cubic Au5Ca (space group F-43m, #216) (r2SCAN-relaxed structure) was studied in r²SCAN+SOC + Boltzmann transport with a constant mean free path (remark: the same calculation in r2SCAN missed its lab check), where its apparent carrier concentration from the magnitude of the mean Hall coefficient at 295 K equals 3.30 ×10²² cm⁻³ and its μ_H(295 K) per nm of mean free path equals 0.950 cm²/Vs. orthorhombic TlPd2 (space group Pnma, #62) (geometry optimized at the r²SCAN level, axis convention b < a < c) was studied in HSE06 + Boltzmann transport with a constant mean free path (remark: the same calculation in r2SCAN missed its lab check; so anisotropic that a polycrystal's value can lie far from the mean), where its apparent carrier concentration from the magnitude of the mean Hall coefficient at 295 K equals 5.94 ×10²² cm⁻³ and its μ_H(295 K) per nm of mean free path equals 0.730 cm²/Vs. orthorhombic OsNbTe4 (space group Pmn21, #31) (relaxed using the r2SCAN functional, a the shortest axis and c the longest) was studied in r²SCAN+SOC + Boltzmann transport with a constant mean free path (remark: the same calculation in r2SCAN missed its lab check; without dispersion, so weakly bound layers or chains may lie too far apart; so anisotropic that a polycrystal's value can lie far from the mean), where its apparent carrier concentration from the magnitude of the mean Hall coefficient at 295 K equals 0.606 ×10²² cm⁻³ and its μ_H(295 K) per nm of mean free path equals 1.74 cm²/Vs. Within PBEsol + Boltzmann transport with a constant mean free path, LaNiSi2 (space group Cmcm) (r2SCAN structure, axes c < a < b) (remark: the same calculation in r2SCAN missed its lab check; so anisotropic that a polycrystal's value can lie far from the mean) is found to have an apparent carrier concentration from the magnitude of the mean Hall coefficient at 295 K of 3.25 ×10²² cm⁻³ and a μ_H(295 K) per nm of mean free path of 1.28 cm²/Vs. LuRuGe (space group Pnma) (r2SCAN structure, axes b < a < c) was studied in PBEsol + Boltzmann transport with a constant mean free path (remark: the same calculation in r2SCAN missed its lab check; so anisotropic that a polycrystal's value can lie far from the mean), where its apparent carrier concentration from the magnitude of the mean Hall coefficient at 295 K equals 1.28 ×10²² cm⁻³ and its μ_H(295 K) per nm of mean free path equals 3.29 cm²/Vs. Within PBEsol + Boltzmann transport with a constant mean free path, orthorhombic GaCa (space group Cmcm, #63) (structure optimized with r2SCAN, axes chosen so that b > c > a) (remark: the same calculation in r2SCAN missed its lab check; the lattice has imaginary phonons at 295 K in one or more functionals; so anisotropic that a polycrystal's value can lie far from the mean) is found to have an apparent carrier concentration from the magnitude of the mean Hall coefficient at 295 K of 2.83 ×10²² cm⁻³ and a μ_H(295 K) per nm of mean free path of 1.26 cm²/Vs. Within r²SCAN + Boltzmann transport with a constant mean free path, tetragonal BePd2 (space group I4/mmm, #139) (r2SCAN-relaxed structure) (remark: this method missed its lab check; the bands' parts of the mean Hall coefficient nearly cancel, so unequal scattering could change even its sign) is found to have an apparent carrier concentration from the magnitude of the mean Hall coefficient at 295 K of 23.3 ×10²² cm⁻³ and a μ_H(295 K) per nm of mean free path of 0.295 cm²/Vs. Within r²SCAN + Boltzmann transport with a constant mean free path, KAg2 (space group P63/mmc) (r2SCAN structure) (remark: this method missed its lab check) is found to have an apparent carrier concentration from the magnitude of the mean Hall coefficient at 295 K of 2.95 ×10²² cm⁻³ and a μ_H(295 K) per nm of mean free path of 1.04 cm²/Vs. hexagonal CuBa (space group P63/mmc, #194) (r2SCAN-relaxed structure) was studied in r²SCAN + Boltzmann transport with a constant mean free path (remark: this method missed its lab check; without dispersion, so weakly bound layers or chains may lie too far apart; the bands' parts of the mean Hall coefficient nearly cancel, so unequal scattering could change even its sign), where its apparent carrier concentration from the magnitude of the mean Hall coefficient at 295 K equals 1.58 ×10²² cm⁻³ and its μ_H(295 K) per nm of mean free path equals 1.24 cm²/Vs. Within PBEsol + Boltzmann transport with a constant mean free path, tetragonal In5IrLa (space group P4/mmm, #123) (r2SCAN-relaxed structure) (remark: the same calculation in r2SCAN missed its lab check) is found to have an apparent carrier concentration from the magnitude of the mean Hall coefficient at 295 K of 7.82 ×10²² cm⁻³ and a μ_H(295 K) per nm of mean free path of 0.454 cm²/Vs. Within HSE06 + Boltzmann transport with a constant mean free path, AuCu3-type Pd3Mg (r2SCAN-relaxed structure) (remark: the same calculation in r2SCAN missed its lab check) is found to have an apparent carrier concentration from the magnitude of the mean Hall coefficient at 295 K of 17.1 ×10²² cm⁻³ and a μ_H(295 K) per nm of mean free path of 0.394 cm²/Vs. AlB2-type magnesium diboride (space group P6/mmm, #191) (r2SCAN-relaxed structure) was studied in LAK + Boltzmann transport with a constant mean free path (remark: the same calculation in r2SCAN missed its lab check), where its apparent carrier concentration from the magnitude of the mean Hall coefficient at 295 K equals 6.31 ×10²² cm⁻³ and its μ_H(295 K) per nm of mean free path equals 1.05 cm²/Vs. Within LAK + Boltzmann transport with a constant mean free path, tetragonal NiLaPO (space group P4/nmm, #129) (r2SCAN-relaxed structure) (remark: the same calculation in r2SCAN missed its lab check; so anisotropic that a polycrystal's value can lie far from the mean; numerically unsure, as it hardly conducts in one direction) is found to have an apparent carrier concentration from the magnitude of the mean Hall coefficient at 295 K of 20.3 ×10²² cm⁻³. Within PBEsol + Boltzmann transport with a constant mean free path, ε-Ti2N (space group P42/mnm) (r2SCAN structure) (remark: the same calculation in r2SCAN missed its lab check; so anisotropic that a polycrystal's value can lie far from the mean) is found to have an apparent carrier concentration from the magnitude of the mean Hall coefficient at 295 K of 3.72 ×10²² cm⁻³ and a μ_H(295 K) per nm of mean free path of 1.32 cm²/Vs. LaIr2Si2 (space group P4/nmm) (r2SCAN structure) was studied in PBEsol + Boltzmann transport with a constant mean free path (remark: the same calculation in r2SCAN missed its lab check; so anisotropic that a polycrystal's value can lie far from the mean), where its apparent carrier concentration from the magnitude of the mean Hall coefficient at 295 K equals 2.52 ×10²² cm⁻³ and its μ_H(295 K) per nm of mean free path equals 1.68 cm²/Vs. AuCu3-type Pt3Y (r2SCAN-relaxed structure) was studied in r²SCAN+SOC + Boltzmann transport with a constant mean free path (remark: the same calculation in r2SCAN missed its lab check), where its apparent carrier concentration from the magnitude of the mean Hall coefficient at 295 K equals 2.07 ×10²² cm⁻³ and its μ_H(295 K) per nm of mean free path equals 2.70 cm²/Vs. YNiC2 (space group Amm2) (r2SCAN structure, axes a < b < c) was studied in LAK + Boltzmann transport with a constant mean free path (remark: the same calculation in r2SCAN missed its lab check; the lattice has imaginary phonons at 295 K in one or more functionals; so anisotropic that a polycrystal's value can lie far from the mean), where its apparent carrier concentration from the magnitude of the mean Hall coefficient at 295 K equals 1.24 ×10²² cm⁻³ and its μ_H(295 K) per nm of mean free path equals 2.38 cm²/Vs. hexagonal PbHgCa (space group P63/mmc, #194) (r2SCAN-relaxed structure) was studied in r²SCAN + Boltzmann transport with a constant mean free path (remark: this method missed its lab check), where its apparent carrier concentration from the magnitude of the mean Hall coefficient at 295 K equals 1.67 ×10²² cm⁻³ and its μ_H(295 K) per nm of mean free path equals 1.70 cm²/Vs. Within PBEsol + Boltzmann transport with a constant mean free path, NbVP (space group Pnma) (r2SCAN structure, axes b < a < c) (remark: the same calculation in r2SCAN missed its lab check) is found to have an apparent carrier concentration from the magnitude of the mean Hall coefficient at 295 K of 3.51 ×10²² cm⁻³ and a μ_H(295 K) per nm of mean free path of 1.54 cm²/Vs. Within LAK + Boltzmann transport with a constant mean free path, hexagonal Hg2Na (space group P6/mmm, #191) (r2SCAN-relaxed structure) (remark: the same calculation in r2SCAN missed its lab check; the lattice has imaginary phonons at 295 K in one or more functionals) is found to have an apparent carrier concentration from the magnitude of the mean Hall coefficient at 295 K of 8.89 ×10²² cm⁻³ and a μ_H(295 K) per nm of mean free path of 0.519 cm²/Vs. TaNiB (space group Cmcm) (r2SCAN structure, axes c < a < b) was studied in PBEsol + Boltzmann transport with a constant mean free path (remark: the same calculation in r2SCAN missed its lab check; so anisotropic that a polycrystal's value can lie far from the mean), where its apparent carrier concentration from the magnitude of the mean Hall coefficient at 295 K equals 6.59 ×10²² cm⁻³ and its μ_H(295 K) per nm of mean free path equals 0.589 cm²/Vs. hexagonal Hg2Ca (space group P6/mmm, #191) (r2SCAN-relaxed structure) was studied in LAK + Boltzmann transport with a constant mean free path (remark: the same calculation in r2SCAN missed its lab check), where its apparent carrier concentration from the magnitude of the mean Hall coefficient at 295 K equals 1.80 ×10²² cm⁻³ and its μ_H(295 K) per nm of mean free path equals 2.15 cm²/Vs. L21 InPd2Sc (r2SCAN-relaxed structure) was studied in r²SCAN+SOC + Boltzmann transport with a constant mean free path (remark: the same calculation in r2SCAN missed its lab check; the lattice has imaginary phonons at 295 K in one or more functionals), where its apparent carrier concentration from the magnitude of the mean Hall coefficient at 295 K equals 6.35 ×10²² cm⁻³ and its μ_H(295 K) per nm of mean free path equals 0.983 cm²/Vs. Within r²SCAN + Boltzmann transport with a constant mean free path, Bi2Ta3S6 (space group P63/mcm) (r2SCAN structure) (remark: this method missed its lab check) is found to have an apparent carrier concentration from the magnitude of the mean Hall coefficient at 295 K of 0.404 ×10²² cm⁻³ and a μ_H(295 K) per nm of mean free path of 4.36 cm²/Vs.